r2SCAN run on Li2GaBS4 [I-4] finished: volume = 17.4 Å³ per atom
HSE06 run on trigonal Ga2AlBN4 [P3m1] finished: volume = 9.8 Å³ per atom
TM run on hexagonal CuIn [P63/mmc] finished: volume = 18.1 Å³ per atom
PBEsol run on LaInSb2Te6 [Imm2] finished: volume = 32.2 Å³ per atom